Calculated properties

At the r2SCAN+D3(BJ) level, Zr4P2Se3S (space group Pm) (-1.5% uniaxial strain along [100]) shows a longest distance from P to its first shell of neighbours of 2.646 Å and a mean transverse strain of 0.340 %. At the r²SCAN level, MoP2 (space group C2/m) (-1.5% biaxial strain in the (001) plane) shows a longest distance from P to its first shell of neighbours of 2.722 Å and a strain normal to the (001) plane of 0.923 %. According to r²SCAN, B₄P₂AsSb (space group Pmm2, orthorhombic) has a longest distance from P to its first shell of neighbours of 2.021 Å. At the r²SCAN level, Y5SbP4 (space group Immm) shows a longest distance from P to its first shell of neighbours of 2.914 Å. According to r²SCAN, Zn₂PN₃ (space group Cmc2₁, orthorhombic) has a longest distance from P to its first shell of neighbours of 1.722 Å. At the r²SCAN level, Ga₃Al₂N₄P (space group Cm, monoclinic) (ε_biax = +2% in the (010) plane) shows a longest distance from P to its first shell of neighbours of 2.306 Å and a strain normal to the (010) plane of -0.935 %. At the HSE level, In₃AlP₂As₂ (space group Amm2, orthorhombic) (uniaxially strained by +1% along [001]) shows a longest distance from P to its first shell of neighbours of 2.595 Å and a mean transverse strain of -0.337 %. At the HSE level, In₃Al₂P₂As₃ (space group Imm2, orthorhombic) shows a longest distance from P to its first shell of neighbours of 2.558 Å. According to r²SCAN, ordered NbAs₀.₂₅P₀.₇₅ (space group C2, monoclinic) (ε_biax = -0.75% in the (001) plane) has a longest distance from P to its first shell of neighbours of 2.577 Å and a strain normal to the (001) plane of 0.324 %. According to r²SCAN, Ga2Al2PAs3 (space group Fmm2) (+0.75% biaxial strain in the (001) plane) has a longest distance from P to its first shell of neighbours of 2.390 Å and a strain normal to the (001) plane of -0.685 %. According to GGA-PBEsol, Ga₂AlN₂P (space group Imm2, orthorhombic) has a longest distance from P to its first shell of neighbours of 2.312 Å. At the HSE level, Al₂In₂PAsSb₂ (space group Fmm2, orthorhombic) shows a longest distance from P to its first shell of neighbours of 2.585 Å.